We ran r²SCAN+U on NaBiCo₂F₈ in Cmmm, orthorhombic and found that its magnetic moment is 0.0 μB per atom.
When Ba₂EuPoO₆ in C2/m, monoclinic is calculated with DFT-r2SCAN, the magnetic moment is 0.0 μB per atom.